Computed values

the gas-phase reaction Ni(CH2CHCH2)2 → NiH(CH2CHCH2) + CH2CCH2 | rev-vdW-DF2//PBE0-D3(BJ) (remark: not checked against measurements) | ΔH_rxn at 298 K 296.9 kJ mol⁻¹